Computed values

r2SCAN+rVV10 gives monoclinic BiCdO2Br (space group #11) a crystal density of 7.30 g/cm^3, a formation energy with respect to competing phases of -12 meV per atom and a cohesion energy of 3.52 eV atom⁻¹.
DFT-r2SCAN gives cubic Y3ThP4 (space group #221) a crystal density of 5.47 g/cm^3, a formation energy with respect to competing phases of 7 meV per atom, a cohesion energy of 5.83 eV atom⁻¹ and a D(EF) of 0.21 per eV per atom.